With RPBE//rev-vdW-DF2, we obtain for the reaction 3 RhF6(g) + 17/2 SiH3N(CH3)2(g) → Rh3Si4(s) + 9/2 SiF4(g) + 17/2 HN(CH3)2(g) + 17/2 H2(g) (remark: this method missed its lab check, putting depositions too far uphill) a reaction energy without zero-point or thermal corrections of -47.20 eV, a reaction free energy at 200 °C with each gas at 1 bar of -52.07 eV, a reaction free energy at 300 °C with each gas at 1 bar of -53.14 eV and a reaction free energy at 400 °C with each gas at 1 bar of -54.20 eV. Calculations on the reaction Ir(EtCp)(cod)(g) → Ir(s) + 39/4 C(s) + 21/4 CH4(g) (cod: 1,5-cyclooctadiene) with rev-vdW-DF2 (remark: this method missed its lab check, putting depositions too far uphill) yield a reaction energy without zero-point or thermal corrections of -5.79 eV, a reaction free energy at 200 °C with each gas at 1 bar of -8.85 eV, a reaction free energy at 300 °C with each gas at 1 bar of -9.42 eV and a reaction free energy at 400 °C with each gas at 1 bar of -9.96 eV. With RPBE//rev-vdW-DF2, we obtain for the reaction Ir(acac)3(g) + 9/2 Zn(C2H5)2(g) → Ir(s) + 9/2 Zn(g) + 27/2 C2H4(g) + 6 CO(g) + 6 H2(g) (acac: acetylacetonate) (remark: this method missed its lab check, putting depositions too far uphill) a reaction energy without zero-point or thermal corrections of 15.15 eV, a reaction free energy at 200 °C with each gas at 1 bar of -3.54 eV, a reaction free energy at 300 °C with each gas at 1 bar of -6.94 eV and a reaction free energy at 400 °C with each gas at 1 bar of -10.31 eV. With rev-vdW-DF2, we obtain for the reaction 2 Ni(iPr-dad)2(g) + SiHCl3(g) → Ni2Si(s) + 4 CH3CHCH2(g) + 4 CH3CN(g) + 4 C2H4(g) + 4 HCN(g) + 3 H2(g) + 3 HCl(g) (iPr-dad: 1,4-diisopropyl-1,4-diazabutadiene) (remark: this method missed its lab check, putting depositions too far uphill) a reaction energy without zero-point or thermal corrections of 16.30 eV, a reaction free energy at 200 °C with each gas at 1 bar of -0.77 eV, a reaction free energy at 300 °C with each gas at 1 bar of -3.88 eV and a reaction free energy at 400 °C with each gas at 1 bar of -6.97 eV. With RPBE//rev-vdW-DF2, we obtain for the reaction RhCp(CO)2(g) + 17/14 Al(CH3)3(g) + 1/2 H2(g) → RhAl(s) + 3/14 Al(CH3)2Cp(g) + CpH(g) + 2 CO(g) + 15/7 CH4(g) (remark: this method missed its lab check, putting depositions too far uphill) a reaction energy without zero-point or thermal corrections of -1.66 eV, a reaction free energy at 200 °C with each gas at 1 bar of -3.00 eV, a reaction free energy at 300 °C with each gas at 1 bar of -3.27 eV and a reaction free energy at 400 °C with each gas at 1 bar of -3.54 eV. Calculations on the reaction Rh(EtCp)(CO)2(g) + 37/4 O2(g) → Rh(s) + 7 CO2(g) + 2 CO(g) + 9/2 H2O(g) with rev-vdW-DF2 (remark: this method missed its lab check, putting depositions too far uphill) yield a reaction energy without zero-point or thermal corrections of -36.72 eV, a reaction free energy at 200 °C with each gas at 1 bar of -38.57 eV, a reaction free energy at 300 °C with each gas at 1 bar of -38.98 eV and a reaction free energy at 400 °C with each gas at 1 bar of -39.39 eV. Calculations on the reaction Ni(tmeda)Cl2(g) + Si2H6(g) → NiSi(s) + tmeda(g) + SiCl2(g) + 3 H2(g) (tmeda: tetramethylethylenediamine) with rev-vdW-DF2 (remark: this method missed its lab check, putting depositions too far uphill) yield a reaction energy without zero-point or thermal corrections of -0.87 eV, a reaction free energy at 200 °C with each gas at 1 bar of -3.02 eV, a reaction free energy at 300 °C with each gas at 1 bar of -3.41 eV and a reaction free energy at 400 °C with each gas at 1 bar of -3.80 eV. With optB88-vdW//rev-vdW-DF2, we obtain for the reaction MoOCl4(g) + 4 SiH3CH3(g) → MoSi2(s) + 2 SiCl2(g) + CO(g) + 15/2 H2(g) + 3 CH3(g) (remark: this method missed its lab check, putting depositions too far uphill) a reaction energy without zero-point or thermal corrections of 8.17 eV, a reaction free energy at 200 °C with each gas at 1 bar of 2.10 eV, a reaction free energy at 300 °C with each gas at 1 bar of 1.03 eV and a reaction free energy at 400 °C with each gas at 1 bar of -0.05 eV. Calculations on the reaction 4 Ti(CH3)Cl3(g) + 5/2 [AlH(CH3)2]2(g) → TiAl2(s) + 3 TiCl4(g) + 3 Al(CH3)3(g) + 5 CH4(g) with r2SCAN+rVV10//rev-vdW-DF2 (remark: this method missed its lab check, putting depositions too far uphill) yield a reaction energy without zero-point or thermal corrections of -2.85 eV, a reaction free energy at 200 °C with each gas at 1 bar of -4.85 eV, a reaction free energy at 300 °C with each gas at 1 bar of -5.32 eV and a reaction free energy at 400 °C with each gas at 1 bar of -5.77 eV. Calculations on the reaction 16/3 CuAl2(s) + [CuCl]4(g) → 28/3 CuAl(s) + 2/3 [AlCl3]2(g) with rev-vdW-DF2 (remark: this method missed its lab check, putting depositions too far uphill) yield a reaction energy without zero-point or thermal corrections of -6.86 eV, a reaction free energy at 200 °C with each gas at 1 bar of -6.21 eV, a reaction free energy at 300 °C with each gas at 1 bar of -6.08 eV and a reaction free energy at 400 °C with each gas at 1 bar of -5.94 eV. Calculations on the reaction 2 Ir(EtCp)(cod)(g) + 9 Al(N(CH3)2)3(g) → Ir2Al9(s) + 27 CH3NCH2(g) + 15 C2H4(g) + 9/2 H2(g) (cod: 1,5-cyclooctadiene) with rev-vdW-DF2 (remark: this method missed its lab check, putting depositions too far uphill) yield a reaction energy without zero-point or thermal corrections of 37.94 eV, a reaction free energy at 200 °C with each gas at 1 bar of 5.87 eV, a reaction free energy at 300 °C with each gas at 1 bar of 0.05 eV and a reaction free energy at 400 °C with each gas at 1 bar of -5.77 eV. Calculations on the reaction CoH(PF3)4(g) + 1/3 Si3H8(g) → CoSi(s) + 4 PF3(g) + 11/6 H2(g) with rev-vdW-DF2 (remark: this method missed its lab check, putting depositions too far uphill) yield a reaction energy without zero-point or thermal corrections of 0.64 eV, a reaction free energy at 200 °C with each gas at 1 bar of -2.74 eV, a reaction free energy at 300 °C with each gas at 1 bar of -3.37 eV and a reaction free energy at 400 °C with each gas at 1 bar of -4.00 eV. With r2SCAN+rVV10//rev-vdW-DF2, we obtain for the reaction 2 [AlCl3]2(g) + 1/2 [ScCl3]2(g) + 6 H2(g) → Al3Sc(s) + AlCl3(g) + 12 HCl(g) (remark: this method missed its lab check, putting depositions too far uphill) a reaction energy without zero-point or thermal corrections of 15.86 eV, a reaction free energy at 200 °C with each gas at 1 bar of 12.69 eV, a reaction free energy at 300 °C with each gas at 1 bar of 12.04 eV and a reaction free energy at 400 °C with each gas at 1 bar of 11.41 eV. Calculations on molybdenum growth via MoCl5(gas) + 5/3 (CH3)3CNH2(gas) → Mo(solid) + 5/3 CH3C(CH2)CH3(gas) + 5/6 N2(gas) + 5 HCl(gas) with RPBE//rev-vdW-DF2 (remark: this method missed its lab check, putting depositions too far uphill) yield a reaction energy without zero-point or thermal corrections of 2.41 eV, a reaction free energy at 200 °C with each gas at 1 bar of -1.47 eV, a reaction free energy at 300 °C with each gas at 1 bar of -2.15 eV and a reaction free energy at 400 °C with each gas at 1 bar of -2.82 eV. Calculations on the reaction Al(CH3CH(CH2)CH3)3(g) + Co(EtCp)2(g) → CoAl(s) + 2 cyclo[C(CHCH3)CHCHCHCH](g) + CH3CH(CH3)CH3(g) + 2 CH3C(CH2)CH3(g) + 3/2 H2(g) with RPBE//rev-vdW-DF2 (remark: this method missed its lab check, putting depositions too far uphill) yield a reaction energy without zero-point or thermal corrections of 0.46 eV, a reaction free energy at 200 °C with each gas at 1 bar of -3.22 eV, a reaction free energy at 300 °C with each gas at 1 bar of -3.89 eV and a reaction free energy at 400 °C with each gas at 1 bar of -4.55 eV. Calculations on the reaction Ru(C6H6)(chd)(g) + 6 Al(C2H5)3(g) → RuAl6(s) + 2 C6H6(g) + 17/2 C2H4(g) + 19/2 C2H6(g) + 1/2 H2(g) (chd: 1,3-cyclohexadiene) with optB88-vdW//rev-vdW-DF2 (remark: this method missed its lab check, putting depositions too far uphill) yield a reaction energy without zero-point or thermal corrections of -2.24 eV, a reaction free energy at 200 °C with each gas at 1 bar of -10.63 eV, a reaction free energy at 300 °C with each gas at 1 bar of -12.26 eV and a reaction free energy at 400 °C with each gas at 1 bar of -13.84 eV. Calculations on the reaction 1/2 IrSi(s) + Ir(EtCp)(cod)(g) → 1/2 Ir3Si(s) + 39/4 C(s) + 21/4 CH4(g) (cod: 1,5-cyclooctadiene) with RPBE//rev-vdW-DF2 (remark: this method missed its lab check, putting depositions too far uphill) yield a reaction energy without zero-point or thermal corrections of -5.26 eV, a reaction free energy at 200 °C with each gas at 1 bar of -8.31 eV, a reaction free energy at 300 °C with each gas at 1 bar of -8.88 eV and a reaction free energy at 400 °C with each gas at 1 bar of -9.42 eV. With optB88-vdW//rev-vdW-DF2, we obtain for the reaction 10/3 RuAl(s) + [RuF5]2(g) → 10/3 AlF3(s) + 16/3 Ru(s) (remark: this method missed its lab check, putting depositions too far uphill) a reaction energy without zero-point or thermal corrections of -25.50 eV, a reaction free energy at 200 °C with each gas at 1 bar of -23.91 eV, a reaction free energy at 300 °C with each gas at 1 bar of -23.61 eV and a reaction free energy at 400 °C with each gas at 1 bar of -23.30 eV. With RPBE//rev-vdW-DF2, we obtain for the reaction 0.7234 W(s) + O2(g) → 0.04255 W17O47(s) (remark: not checked against measurements) a reaction energy without zero-point or thermal corrections of -5.42 eV, a reaction free energy at 200 °C with each gas at 1 bar of -4.51 eV, a reaction free energy at 300 °C with each gas at 1 bar of -4.33 eV and a reaction free energy at 400 °C with each gas at 1 bar of -4.15 eV. With rev-vdW-DF2, we obtain for the reaction Ni(acac)2(g) + 2 SiH2I2(g) → NiSi2(s) + 3 C2H2(g) + 4 CO(g) + 4 H2(g) + 4 HI(g) (acac: acetylacetonate) (remark: this method missed its lab check, putting depositions too far uphill) a reaction energy without zero-point or thermal corrections of 14.60 eV, a reaction free energy at 200 °C with each gas at 1 bar of 4.90 eV, a reaction free energy at 300 °C with each gas at 1 bar of 3.20 eV and a reaction free energy at 400 °C with each gas at 1 bar of 1.50 eV. Calculations on the reaction Ru(C6H6)(tmm)(g) + H2(g) → Ru(s) + C6H6(g) + 2 C2H4(g) (tmm: trimethylenemethane) with rev-vdW-DF2 (remark: this method missed its lab check, putting depositions too far uphill) yield a reaction energy without zero-point or thermal corrections of -1.18 eV, a reaction free energy at 200 °C with each gas at 1 bar of -2.03 eV, a reaction free energy at 300 °C with each gas at 1 bar of -2.23 eV and a reaction free energy at 400 °C with each gas at 1 bar of -2.42 eV. With RPBE//rev-vdW-DF2, we obtain for the reaction 5/2 [AlCl3]2(g) + TiF4(g) + 7/2 H2(g) → TiAl(s) + 4 AlCl2F(g) + 7 HCl(g) (remark: this method missed its lab check, putting depositions too far uphill) a reaction energy without zero-point or thermal corrections of 9.20 eV, a reaction free energy at 200 °C with each gas at 1 bar of 5.96 eV, a reaction free energy at 300 °C with each gas at 1 bar of 5.32 eV and a reaction free energy at 400 °C with each gas at 1 bar of 4.68 eV. Calculations on WSi2(s) formation via W(CH3)6(g) + 8/3 Si3H8(g) → WSi2(s) + 6 SiH3CH3(g) + 5/3 H2(g) with rev-vdW-DF2 (remark: this method missed its lab check, putting depositions too far uphill) yield a reaction energy without zero-point or thermal corrections of -7.55 eV, a reaction free energy at 200 °C with each gas at 1 bar of -9.69 eV, a reaction free energy at 300 °C with each gas at 1 bar of -10.11 eV and a reaction free energy at 400 °C with each gas at 1 bar of -10.53 eV. Calculations on the reaction Ir(CH2CHCH2)3(g) + 3/2 Al(CH3)2Cl(g) → IrAl(s) + 1/2 AlCl3(g) + 3 CH3CHCH2(g) + 3/2 C2H2(g) + 3/2 H2(g) with RPBE//rev-vdW-DF2 (remark: this method missed its lab check, putting depositions too far uphill) yield a reaction energy without zero-point or thermal corrections of 0.50 eV, a reaction free energy at 200 °C with each gas at 1 bar of -2.52 eV, a reaction free energy at 300 °C with each gas at 1 bar of -3.08 eV and a reaction free energy at 400 °C with each gas at 1 bar of -3.63 eV. Calculations on the reaction Cu(hfac)2(g) + 6 Al(CH3)2Cl(g) → CuAl(s) + 2 Al(hfac)(CH3)2(g) + 3 Al(CH3)Cl2(g) + 5 CH3(g) (hfac: hexafluoroacetylacetonate) with optB88-vdW//rev-vdW-DF2 (remark: this method missed its lab check, putting depositions too far uphill) yield a reaction energy without zero-point or thermal corrections of 4.09 eV, a reaction free energy at 200 °C with each gas at 1 bar of 2.03 eV, a reaction free energy at 300 °C with each gas at 1 bar of 1.69 eV and a reaction free energy at 400 °C with each gas at 1 bar of 1.34 eV. With r2SCAN+rVV10//rev-vdW-DF2, we obtain for the reaction 5 MoO2Br2(g) + 8 SiCl4(g) + 21 H2(g) → Mo5Si3(s) + 5 SiBr2Cl2(g) + 22 HCl(g) + 10 H2O(g) (remark: this method missed its lab check, putting depositions too far uphill) a reaction energy without zero-point or thermal corrections of 8.98 eV, a reaction free energy at 200 °C with each gas at 1 bar of 7.30 eV, a reaction free energy at 300 °C with each gas at 1 bar of 6.55 eV and a reaction free energy at 400 °C with each gas at 1 bar of 5.85 eV. Calculations on the reaction NbH3Cp2(g) + 8 SiH3Cl(g) → NbSi2(s) + 2 cyclo[CH(SiH3)CHCHCHCH](g) + 4 SiCl2(g) + 21/2 H2(g) with RPBE//rev-vdW-DF2 (remark: this method missed its lab check, putting depositions too far uphill) yield a reaction energy without zero-point or thermal corrections of 4.65 eV, a reaction free energy at 200 °C with each gas at 1 bar of -0.31 eV, a reaction free energy at 300 °C with each gas at 1 bar of -1.24 eV and a reaction free energy at 400 °C with each gas at 1 bar of -2.17 eV. With RPBE//rev-vdW-DF2, we obtain for the reaction TaCl5(g) + 11 SiH2Cl2(g) → TaSi2(s) + 9 SiHCl3(g) + 13/2 H2(g) (remark: this method missed its lab check, putting depositions too far uphill) a reaction energy without zero-point or thermal corrections of -1.21 eV, a reaction free energy at 200 °C with each gas at 1 bar of -2.66 eV, a reaction free energy at 300 °C with each gas at 1 bar of -2.90 eV and a reaction free energy at 400 °C with each gas at 1 bar of -3.17 eV. With rev-vdW-DF2, we obtain for PtSi(s) formation via Pt(CH2CHCH2)2(g) + 1/2 Si2H6(g) → PtSi(s) + 2 CH3CHCH2(g) + 1/2 H2(g) (remark: this method missed its lab check, putting depositions too far uphill) a reaction energy without zero-point or thermal corrections of -3.49 eV, a reaction free energy at 200 °C with each gas at 1 bar of -4.13 eV, a reaction free energy at 300 °C with each gas at 1 bar of -4.28 eV and a reaction free energy at 400 °C with each gas at 1 bar of -4.44 eV. With optB88-vdW//rev-vdW-DF2, we obtain for the reaction 5/2 TiSi(s) + SiHCl3(g) → 7/4 TiSi2(s) + 3/4 TiCl4(g) + 1/2 H2(g) (remark: this method missed its lab check, putting depositions too far uphill) a reaction energy without zero-point or thermal corrections of -0.29 eV, a reaction free energy at 200 °C with each gas at 1 bar of -0.48 eV, a reaction free energy at 300 °C with each gas at 1 bar of -0.52 eV and a reaction free energy at 400 °C with each gas at 1 bar of -0.55 eV. Calculations on the reaction CoSi(s) + SiH4(g) → CoSi2(s) + 2 H2(g) with optB88-vdW//rev-vdW-DF2 (remark: not checked against measurements) yield a reaction energy without zero-point or thermal corrections of -0.32 eV, a reaction free energy at 200 °C with each gas at 1 bar of -0.84 eV, a reaction free energy at 300 °C with each gas at 1 bar of -0.93 eV and a reaction free energy at 400 °C with each gas at 1 bar of -1.04 eV. Calculations on the reaction 3 Mo(PF3)6(g) + SiH3CH3(g) → Mo3Si(s) + 18 PF3(g) + H2(g) + CH4(g) with optB88-vdW//rev-vdW-DF2 (remark: this method missed its lab check, putting depositions too far uphill) yield a reaction energy without zero-point or thermal corrections of 8.03 eV, a reaction free energy at 200 °C with each gas at 1 bar of -5.57 eV, a reaction free energy at 300 °C with each gas at 1 bar of -8.13 eV and a reaction free energy at 400 °C with each gas at 1 bar of -10.64 eV.